We ran r²SCAN+rVV10 on an individual aluminum atom adsorbed on the (0001) surface of ruthenium under an equibiaxial compressive strain of 1.5% (remark: the program warned about an electronic state) and found that its energy in the hcp hollow less that in the fcc hollow is -0.107 eV.

We ran r²SCAN+rVV10 on a lone Mo atom adsorbed on Au(111) with both in-plane lattice constants expanded by 3% (remark: functionals disagree on its spin) and found that its energy in the hcp hollow less that in the fcc hollow is 0.016 eV.